Calculated properties

[r²SCAN] amorphous oxide of In and Zn in the atomic ratio 1:2, Zn atom (bonded to 4 O; 3.31 Å from the defect) at an O vacancy with one H 2.9 Å away (charge -1; as H on metal; the missing O was bonded to 4 Zn; the metals nearest to the vacant site are Zn at 1.5 Å, Zn at 1.6 Å, Zn at 1.8 Å, Zn at 2.3 Å and Zn at 3.2 Å) (remark: such values missed their lab check; a learned potential made the glass; it may ionize in a larger cell; metals trap two of the electrons, and in HSE06 such forms are almost never as stable as charge +1): quadrupole coupling C_Q of ⁶⁷Zn = 22.8 MHz, field-gradient asymmetry η = 0.48
[HSE06 on r²SCAN geometries] amorphous oxide of Ga and Zn in the atomic ratio 1:5, Zn atom (bonded to 3 O; to 4 O without the defect; 2.61 Å from the defect) at an O vacancy holding one H (charge +1; as H on metal; the missing O was bonded to 2 Ga and 1 Zn; nearest metals Ga at 1.9 Å, Ga at 2.0 Å, Zn at 2.6 Å, Zn at 3.0 Å and Zn at 3.4 Å) (remark: such values missed their lab check; a learned potential made the glass): quadrupole coupling C_Q of ⁶⁷Zn = 49.6 MHz
[r²SCAN] amorphous oxide of In and Zn in the atomic ratio 1:5, Zn atom (bonded to 4 O; 3.20 Å from the defect) at an O vacancy (charge 0; the missing O was bonded to 4 Zn; nearest metals Zn at 1.7 Å, Zn at 1.7 Å, Zn at 1.8 Å, Zn at 2.4 Å and Zn at 3.2 Å) (remark: such values missed their lab check; a learned potential made the glass): quadrupole coupling C_Q of ⁶⁷Zn = 16.7 MHz, field-gradient asymmetry η = 0.67
[LAK on r²SCAN geometries] amorphous oxide of In and Zn in the atomic ratio 2:1, Zn atom (bonded to 4 O at 1.94 to 1.98 Å), pristine structure from quench run 3 (remark: such values missed their lab check; a learned potential made the glass): quadrupole coupling C_Q of ⁶⁷Zn = 18.5 MHz
[HSE06 on r²SCAN geometries] amorphous In-Ga-Zn-O (In:Ga:Zn = 2:1:2), Zn atom (bonded to 4 O; 2.40 Å from the defect) at an O vacancy holding two H (charge +2; as one H on metal and a hydroxyl; the missing O was bonded to 3 In and 1 Zn; nearest metals Zn at 1.9 Å, In at 2.1 Å, In at 2.2 Å, Ga at 3.7 Å and In at 3.8 Å) (remark: such values missed their lab check; a learned potential made the glass; the sign means little, as η is near 1): quadrupole coupling C_Q of ⁶⁷Zn = -4.7 MHz
[r²SCAN] amorphous In-Ga-Zn-O (In:Ga:Zn = 5:1:6), Zn atom (bonded to 5 O; 3.16 Å from the defect) at an O vacancy holding one H (charge -1; as H on metal; the missing O was bonded to 2 In and 1 Ga; nearest metals Ga at 1.6 Å, In at 1.7 Å, In at 2.4 Å, Zn at 3.3 Å and Zn at 3.7 Å) (remark: such values missed their lab check; a learned potential made the glass; it may ionize in a larger cell; metals trap two of the electrons, and in HSE06 such forms are almost never as stable as charge +1): quadrupole coupling C_Q of ⁶⁷Zn = -25.8 MHz, field-gradient asymmetry η = 0.76
[r²SCAN] amorphous In-Zn oxide (In:Zn = 1:3), Zn atom (bonded to 3 O; to 4 O without the defect; 2.50 Å from the defect) at an O vacancy holding one H (charge +1; as H on metal; the missing O was bonded to 1 In and 3 Zn; nearest metals Zn at 1.8 Å, Zn at 2.0 Å, In at 2.4 Å, Zn at 2.5 Å and Zn at 3.0 Å) (remark: such values missed their lab check; a learned potential made the glass): quadrupole coupling C_Q of ⁶⁷Zn = 44.3 MHz, field-gradient asymmetry η = 0.74
[LAK on r²SCAN geometries] amorphous In-Zn oxide (In:Zn = 1:1), Zn atom (bonded to 4 O; 3.59 Å from the defect) at an O vacancy with one H 2.2 Å away (charge -1; as H on metal; the missing O was bonded to 2 In and 1 Zn; the metals nearest to the vacant site are Zn at 1.7 Å, In at 1.7 Å, In at 1.9 Å, Zn at 3.1 Å and Zn at 3.5 Å) (remark: such values missed their lab check; a learned potential made the glass; it may ionize in a larger cell; metals trap two of the electrons, and in HSE06 such forms are almost never as stable as charge +1): quadrupole coupling C_Q of ⁶⁷Zn = -21.1 MHz
[HSE06 on r²SCAN geometries] amorphous In-Ga-Zn-O (In:Ga:Zn = 1:1:2), Zn atom (bonded to 4 O; 3.32 Å from the defect) at an O vacancy with one H 3.7 Å away (charge -1; as H on metal; the missing O was bonded to 2 Ga and 1 Zn; the metals nearest to the vacant site are Zn at 1.4 Å, In at 1.9 Å, Zn at 2.3 Å, Ga at 3.0 Å and Zn at 3.3 Å) (remark: such values missed their lab check; a learned potential made the glass; metals trap two of the electrons, and in HSE06 such forms are almost never as stable as charge +1): quadrupole coupling C_Q of ⁶⁷Zn = 26.7 MHz
[HSE06 on r²SCAN geometries] amorphous In-Ga-Zn-O (In:Ga:Zn = 1:1:4), Zn atom (bonded to 3 O; to 4 O without the defect; 2.24 Å from the defect) at an O vacancy (charge 0; the missing O was bonded to 1 Ga and 2 Zn; nearest metals Ga at 1.5 Å, Zn at 1.7 Å, Zn at 2.2 Å, Zn at 3.1 Å and Zn at 3.2 Å) (remark: such values missed their lab check; a learned potential made the glass): quadrupole coupling C_Q of ⁶⁷Zn = 40.5 MHz
[HSE06 on r²SCAN geometries] amorphous oxide of Ga and Zn in the atomic ratio 1:1, Zn atom (bonded to 4 O; 3.92 Å from the defect) at an O vacancy with one H 2.4 Å away (charge -1; as H on metal; the missing O was bonded to 1 Ga and 2 Zn; the metals nearest to the vacant site are Ga at 1.4 Å, Zn at 1.6 Å, Zn at 1.7 Å, Ga at 3.3 Å and Ga at 3.4 Å) (remark: such values missed their lab check; a learned potential made the glass; metals trap two of the electrons): quadrupole coupling C_Q of ⁶⁷Zn = -8.3 MHz
[LAK on r²SCAN geometries] amorphous oxide of Ga and Zn in the atomic ratio 1:2, Zn atom (bonded to 4 O at 1.90 to 2.09 Å), pristine structure from quench run 7 (remark: such values missed their lab check; a learned potential made the glass): quadrupole coupling C_Q of ⁶⁷Zn = 37.2 MHz
[r²SCAN] amorphous In-Ga-Zn-O (In:Ga:Zn = 2:1:3), Zn atom (bonded to 3 O; to 4 O without the defect; 2.94 Å from the defect) at interstitial H (charge -1; as H on metal; nearest metals Zn at 1.7 Å, In at 1.9 Å, Zn at 2.9 Å, Zn at 3.4 Å and Ga at 3.5 Å) (remark: such values missed their lab check; a learned potential made the glass; usually not the lowest form at this charge; includes a lasting rearrangement of the glass): quadrupole coupling C_Q of ⁶⁷Zn = 54.2 MHz, field-gradient asymmetry η = 0.55
[HSE06 on r²SCAN geometries] amorphous In-Ga-Zn oxide (In:Ga:Zn = 1:4:1), Zn atom (bonded to 4 O; to 5 O without the defect; 3.26 Å from the defect) at interstitial H (charge +1; as a hydroxyl; nearest metals Ga at 2.3 Å, Ga at 2.4 Å, Zn at 2.5 Å, Zn at 2.6 Å and Ga at 3.1 Å) (remark: such values missed their lab check; a learned potential made the glass): quadrupole coupling C_Q of ⁶⁷Zn = 25.1 MHz
[LAK on r²SCAN geometries] amorphous oxide of Ga and Zn in the atomic ratio 5:1, Zn atom (bonded to 5 O; 3.17 Å from the defect) at an O vacancy holding one H (charge -1; as H on metal; the missing O was bonded to 3 Ga; nearest metals Ga at 1.6 Å, Ga at 2.1 Å, Ga at 2.2 Å, Zn at 3.2 Å and Ga at 3.6 Å) (remark: such values missed their lab check; a learned potential made the glass; metals trap two of the electrons): quadrupole coupling C_Q of ⁶⁷Zn = 27.2 MHz
[HSE06 on r²SCAN geometries] amorphous In-Ga-Zn-O (In:Ga:Zn = 1:3:2), Zn atom (bonded to 4 O; 3.38 Å from the defect) at interstitial H (charge -1; as a hydroxyl; nearest metals Ga at 2.4 Å, Ga at 2.7 Å, Ga at 2.7 Å, In at 2.7 Å and In at 2.8 Å) (remark: such values missed their lab check; a learned potential made the glass; metals trap two of the electrons, and in HSE06 such forms are almost never as stable as charge +1; the sign means little, as η is near 1): quadrupole coupling C_Q of ⁶⁷Zn = -17.8 MHz
[HSE06 on r²SCAN geometries] amorphous In-Ga-Zn-O (In:Ga:Zn = 5:1:3), Zn atom (bonded to 4 O; 2.88 Å from the defect) at an O vacancy holding one H (charge -1; as H on metal; the missing O was bonded to 3 In and 1 Zn; nearest metals In at 1.6 Å, In at 2.0 Å, Zn at 2.1 Å, In at 2.7 Å and In at 3.4 Å) (remark: such values missed their lab check; a learned potential made the glass; it may ionize in a larger cell; metals trap two of the electrons, and in HSE06 such forms are almost never as stable as charge +1; the sign means little, as η is near 1): quadrupole coupling C_Q of ⁶⁷Zn = -16.8 MHz
[r²SCAN with semicore states] amorphous In-Ga-Zn-O (In:Ga:Zn = 1:2:1), Zn atom (bonded to 4 O at 1.87 to 2.02 Å), pristine structure from quench run 8 (remark: such values missed their lab check; a learned potential made the glass): quadrupole coupling C_Q of ⁶⁷Zn = -21.5 MHz
[HSE06 on r²SCAN geometries] amorphous oxide of Ga and Zn in the atomic ratio 2:1, Zn atom (bonded to 4 O; 3.91 Å from the defect) at interstitial H (charge +1; as a hydroxyl; nearest metals Zn at 2.4 Å, Ga at 2.4 Å, Ga at 2.6 Å, Zn at 2.6 Å and Ga at 2.8 Å) (remark: such values missed their lab check; a learned potential made the glass; includes a lasting rearrangement of the glass): quadrupole coupling C_Q of ⁶⁷Zn = 25.4 MHz
[HSE06 on r²SCAN geometries] InGaZnO4 in a low-density amorphous state at 5.24 g/cm³, Zn atom (bonded to 4 O; 3.28 Å from the defect) at interstitial H (charge +1; as a hydroxyl; nearest metals Ga at 2.4 Å, Ga at 2.6 Å, In at 2.8 Å, In at 3.1 Å and Zn at 3.3 Å) (remark: such values missed their lab check; a learned potential made the glass; includes a lasting rearrangement of the glass; the sign means little, as η is near 1): quadrupole coupling C_Q of ⁶⁷Zn = -38.4 MHz
[HSE06 on r²SCAN geometries] amorphous In-Ga-Zn-O (In:Ga:Zn = 1:3:6), Zn atom (bonded to 4 O; 3.79 Å from the defect) at an O vacancy holding one H (charge -1; as H on metal; the missing O was bonded to 1 In, 1 Ga and 2 Zn; nearest metals Zn at 1.9 Å, Zn at 2.0 Å, Ga at 2.0 Å, In at 2.2 Å and Zn at 2.8 Å) (remark: such values missed their lab check; a learned potential made the glass; it may ionize in a larger cell; metals trap two of the electrons, and in HSE06 such forms are almost never as stable as charge +1): quadrupole coupling C_Q of ⁶⁷Zn = 27.6 MHz
[r²SCAN with semicore states] amorphous In-Ga-Zn-O (In:Ga:Zn = 3:2:1), Zn atom (bonded to 4 O at 1.88 to 2.22 Å), pristine structure from quench run 4 (remark: such values missed their lab check; a learned potential made the glass): quadrupole coupling C_Q of ⁶⁷Zn = -29.1 MHz
[HSE06 on r²SCAN geometries] amorphous oxide of In and Zn in the atomic ratio 5:1, Zn atom (bonded to 4 O; 2.90 Å from the defect) at interstitial H (charge -1; as a hydroxyl; nearest metals In at 2.6 Å, In at 2.6 Å, In at 2.7 Å, Zn at 2.9 Å and In at 2.9 Å) (remark: such values missed their lab check; a learned potential made the glass; it may ionize in a larger cell; metals trap two of the electrons, and in HSE06 such forms are almost never as stable as charge +1; includes a lasting rearrangement of the glass): quadrupole coupling C_Q of ⁶⁷Zn = 20.0 MHz